formula; symmetry; system; theory; calculated minimum vertical band gap [eV]
LuFrS₂; R-3m; (11-20) slab, 6.0 Å thick; sX-LDA; 2.081